{"formula": "Si-I", "case": "Feᵢ-In_Si complex, charge 0, spin 3/2, about C2v symmetry, nucleus: Si with 4 Si at 2.34 to 2.41 Å and 1 Fe at 2.78 Å, 2.78 Å from the atom with the most spin, mean of 4 alike", "xc": "HSE06", "N↑ − N↓ in the atom's Voronoi cell [electrons]": -0.014, "atomic s spin population ρs (PAW sphere) [electrons]": 0.001, "atomic p spin population ρp (PAW sphere) [electrons]": -0.008, "d-projected spin magnetization within the atom's PAW sphere [electrons]": 0.002}
{"formula": "4H-SiC", "case": "point defect Coᵢ, 4H polytype, charge 0, spin 1/2, about Cs symmetry, nucleus: C with 4 Si at 1.88 to 1.89 Å, 4.76 Å from the atom with the most spin, mean of 2 alike", "xc": "r2SCAN on HSE06 geometries", "remark": "this charge is never the stable one", "N↑ − N↓ in the atom's Voronoi cell [electrons]": 0.012}